DFT results

GaAl$_{3}$O$_{6}$ (#146) by DFT-PBEsol → hole eff. mass (directional harmonic avg.) 1.713 mₑ
KRbY$_{2}$Cd$_{2}$As$_{4}$ (#8), -1.5% biaxial strain in the (001) plane by DFT-PBEsol → hole eff. mass (directional harmonic avg.) 0.397 mₑ, E$_{strained}$ − E$_{unstrained}$ 3.381 meV atom⁻¹, mean in-plane normal stress in the tension-positive convention -1.323 GPa
2H-molybdenum ditelluride, at 1.5 GPa by DFT (LDA) → hole eff. mass (directional harmonic avg.) 1.279 mₑ
CuBiBr$_{2}$I$_{2}$ (#10), at 1.5 GPa by LDA+U → hole eff. mass (directional harmonic avg.) 0.689 mₑ
TlO$_{4}$Cl (#216), +3% biaxial strain in the (001) plane by GLLB-SC (remark: doubtful) → hole eff. mass (directional harmonic avg.) 4.646 mₑ
Pb$_{3}$Zr$_{2}$O$_{7}$ (#139), at 6 GPa by DFT-PBEsol → hole eff. mass (directional harmonic avg.) 0.500 mₑ
Al$_{3}$Se$_{2}$S, isolated sheet by DFT (LDA) (remark: doubtful) → hole eff. mass (directional harmonic avg.) 2.872 mₑ
zirconium dioxide (#137), +1% uniaxial strain along [001], other dimensions held by DFT-PBEsol (remark: doubtful) → hole eff. mass (directional harmonic avg.) 1.221 mₑ
ScNiAs (#216) by DFT-PBEsol → hole eff. mass (directional harmonic avg.) 0.307 mₑ, G$_{H}$ 74.49 GPa, Hill-averaged Young's modulus 187.4 GPa, second-order elastic constant C$_{11}$ 222.0 GPa, second-order elastic constant C$_{12}$ 82.61 GPa
MoSeTe (R3m) by DFT (LDA) → hole eff. mass (directional harmonic avg.) 1.058 mₑ
tin(IV) chloride (#13), +2.4% biaxial strain in the (001) plane by r2SCAN+D3(BJ) (remark: doubtful) → hole eff. mass (directional harmonic avg.) 2.280 mₑ
orthorhombic WSnO$_{4}$, +2.4% biaxial strain in the (010) plane by DFT-r2SCAN (remark: doubtful) → hole eff. mass (directional harmonic avg.) 2.667 mₑ
HfPt$_{3}$S$_{8}$ (#12) by DFT-PBEsol → hole eff. mass (directional harmonic avg.) 0.984 mₑ
Cd3Ga2SnO8 (Cm), -1.2% biaxial strain in the (001) plane by DFT (LDA) (remark: doubtful) → hole eff. mass (directional harmonic avg.) 1.698 mₑ
KBiHf2O6 (Amm2) by DFT-PBEsol → hole eff. mass (directional harmonic avg.) 1.711 mₑ
Rb$_{2}$HgF$_{4}$ (#139), at 2 GPa by AM05 → hole eff. mass (directional harmonic avg.) 0.809 mₑ
germanium(IV) bromide (#215) by rev-vdW-DF2 (remark: doubtful) → hole eff. mass (directional harmonic avg.) 2.533 mₑ
NiAs-type barium monoxide by vdW-DF → hole eff. mass (directional harmonic avg.) 0.819 mₑ
MgZnO$_{2}$ (#156), +3% biaxial strain in the (0001) plane by DFT (LDA) → hole eff. mass (directional harmonic avg.) 1.168 mₑ, E$_{strained}$ − E$_{unstrained}$ 11.20 meV atom⁻¹, mean in-plane normal stress in the tension-positive convention 4.538 GPa
Al$_{4}$Se$_{3}$S (#156) by rev-vdW-DF2 → hole eff. mass (directional harmonic avg.) 0.463 mₑ
Cs$_{3}$LiGe$_{4}$ (#62) by PBE+D3(BJ) → hole eff. mass (directional harmonic avg.) 0.678 mₑ
Zr3Se2S4 (P-1), +0.5% biaxial strain in the (001) plane by TASK → hole eff. mass (directional harmonic avg.) 0.831 mₑ
Ge$_{2}$BiInS$_{5}$ (#156) by DFT (LDA) → hole eff. mass (directional harmonic avg.) 1.287 mₑ
Al4P3As (I-42m), +1% biaxial strain in the (001) plane by DFT-PBEsol → hole eff. mass (directional harmonic avg.) 0.324 mₑ, E$_{strained}$ − E$_{unstrained}$ 1.507 meV atom⁻¹, mean in-plane normal stress in the tension-positive convention 1.169 GPa